According to r2SCAN+rVV10, 1L SnGeSSe (SnS-type, top Ge/S, bottom Sn/Se) (second-lowest form kept from a search in a 2×2 cell, on the polar form's lattice, space group P1) (remark: not checked against measurements; only roughly relaxed, and may have returned to the polar or another known form) has a ΔE vs. the polar structure of 12.00 meV per 4-atom cell, a size of the electrostatic potential jump across it of 0.47 V and an out-of-plane distance Δz between the two surface atomic planes of 3.31 Å.
At the r2SCAN level, an SnS-type monolayer of Sn2SeTe (Sn and Se above, Sn and Te below) (in a form with no polar shift, on its own relaxed lattice) (remark: not checked against measurements) shows a ΔE vs. the polar structure of 74.44 meV per 4-atom cell.
According to PBEsol, a Janus monolayer of SnS-type Pb$_2$SSe with the PbS half above and the PbSe half below (undistorted form, cell fixed to the polar phase) (remark: not checked against measurements; it has no polar well) has a ΔE vs. the polar structure of 0.00 meV per 4-atom cell.
At the PBEsol level, a Janus monolayer of SnS-type PbSnS$_2$ with the SnS half above and the PbS half below (with the off-centring along the diagonal, lattice relaxed independently) (remark: not checked against measurements) shows a ΔE vs. the polar structure of 0.63 meV per 4-atom cell.
According to PBEsol, an SnS-type monolayer of GeS (at +4% biaxial strain, in a form that is relaxed from a start with the two planes slid opposite ways, and the metals close together between the chalcogens, on the polar form's lattice) (remark: not checked against measurements) has a ΔE vs. the polar structure of 39.63 meV per 4-atom cell.